Computed values

Formula  Symmetry  System  Functional  Remark  Result  lab value
δ′-LiAl3(111) surface  -  6.9 Å film  DFT (PBEsol)  -  surface energy 0.91 J/m2  -
InGaSb2(100) surface  Pmn21  6.6 Å film  DFT-LDA  -  electron affinity 4.63 eV  -
BN  -  neutral B vacancy in a sheet, 32-atom cell  r2SCAN meta-GGA  -  electron affinity 5.90 eV  -
Mo2SSe2Te  P3m1  neutral Se monovacancy (site 1 of 2), 24-atom cell  DFT (PBEsol)  -  net spin moment of the cell 0.042 μB; largest spin moment on one atom 0.015 μB  -
Sr  Im-3m  (001) surface, 7.0 Å film  r2SCAN meta-GGA  -  work function 2.58 eV  Sr (Fm-3m): work function 2.74 eV (mean of literature values, surface cleanliness less certain)
In4ScAlAs4N2  P3m1  -  PBE+rVV10L  doubtful: it includes the strain energy of another functional's geometry  energy of mixing from In4ScAlN6 and In4ScAlAs6 in the P3m1 structure 159.3 meV/atom  -
Sr4Al3GaSi4H4  P3m1  -  DFT (PBEsol)  doubtful: the gap is so narrow that the bands may be inverted  hole mass (harmonic mean over directions) 0.533 m_e  -
CsCl-type HfCo(110) surface  -  11.2 Å film  DFT (PBE)  doubtful  net magnetic moment 0.00 μB/atom  -
TiBrCl(100) surface  P4/nmm  11.5 Å film  DFT (PBE)  -  ionization energy 4.42 eV  -
tantalum arsenide (TaAs)  I41md  -  DFT (PBEsol)  doubtful: it includes the strain energy of another functional's geometry  formation energy -0.59 eV/atom  -
ZnSn3O4  I4mm  nanosheet, 2 layers  r2SCAN+D3(BJ)  -  hole mass (harmonic mean over directions) 0.989 m_e  -
chalcopyrite CuInSe2  I-42d  Ga substituting for In, 1 in 8  PBE+D3  doubtful: it includes the strain energy of another functional's geometry  substitution energy -0.13 eV  -
SnSi3Ge4  P-43m  -  r2SCAN meta-GGA  -  transverse speed of sound in a polycrystal 3.492 km/s; elastic Debye temperature 404.0 K  -
In2GaAlO6  R3  neutral Ga monovacancy, 40-atom cell  DFT (PBE)  -  mean outward shift of the defect site's first shell of neighbours 0.187 Å; largest shift of a host atom 0.310 Å  -
cuprite cuprous oxide(111) surface  -  9.8 Å film  DFT (PBE)  doubtful: it includes the strain energy of another functional's geometry  surface energy 0.68 J/m2  -
akimotoite (MgSiO3)  R-3  (11-20) surface, 7.1 Å film  HSEsol  -  calculated smallest direct gap 5.325 eV  bulk MgSiO3 (enstatite, Pbca): band gap 8.8 eV (300 K, normal-incidence specular reflectance)